First-principles data

Li2PtSb in F-43m, (110) surface, 9.0 Å film; DFT (PBE); average DOS within approximately ±0.2 eV of the Fermi level 0.290 states/eV per atom
VTiGe2 in Immm; DFT (PBE); lattice constant a 3.548 Å; lattice parameter b 4.609 Å; c 7.519 Å; mass per unit volume 6.592 g/cm3; mean nearest-neighbour distance 2.576 Å; shortest interatomic distance 2.568 Å
ordered Hf0.5Ti0.5N in P4/mmm, #123; DFT (PBE); average DOS within approximately ±0.2 eV of the Fermi level 0.405 states/eV per atom; average Fermi velocity 7.400 10⁵ m/s
Hf5Te4 in I4/m, #87; DFT (PBE); lattice constant a 10.76 Å; c 3.781 Å; mass per unit volume 10.65 g/cm3; mean nearest-neighbour distance 2.940 Å; shortest interatomic distance 2.918 Å